Simulation summary

crystal, symmetry, case, theory, remark, result
triclinic EuZn₁₅Ge₁₆As₂₄P₈, "P1, No. 1", -, DFT (r2SCAN), -, atomic volume 22.2 Å^3/atom
trigonal Hf₅TlB₈Bi, "P3m1, No. 156", -, "PBEsol, for its lowest face", -, specific surface energy 0.14 J/m^2; WF 3.98 eV
orthorhombic TaMoB, "Fmmm, No. 69", -, DFT (r2SCAN), -, net magnetization 0.00 Bohr magnetons per atom
rhombohedral Li₂Mg₂Hf₃N₆, "R-3m, No. 166", -, "r²SCAN, harmonic", -, "lowest Γ-point optical phonon frequency (r2SCAN, negative if imaginary) 56 cm-1; maximum Γ-point phonon frequency ω_max (r²SCAN, no non-analytic term correction) 706 cm-1; r2SCAN frequency of the softest cell-doubling mode (imaginary shown as negative) 35 cm-1; softest unstable phonon frequency calculated with the r2SCAN functional (negative, or 0 if there is none) 0 cm-1; phonon cutoff frequency from r2SCAN 716 cm-1; centre of gravity of the r²SCAN vibrational density of states 386 cm-1"
Na2TbAu2Te4, C2/m, (112) surface, DFT (r2SCAN), -, E_vac − EF 4.63 eV
triclinic Cr₇IrTa₈O₃₂, "P-1, No. 2", -, r²SCAN+U, -, enthalpy of formation -2.76 eV per atom
monoclinic ordered BeSn₀.₅Si₀.₅As₂ (110) surface, "Pc, No. 7", -, DFT (r2SCAN), may be polar, surface energy 0.79 J/m^2
SrY2Al2Ge2Te3, Cm, (011) surface, r²SCAN+rVV10, -, surface energy 0.71 J/m^2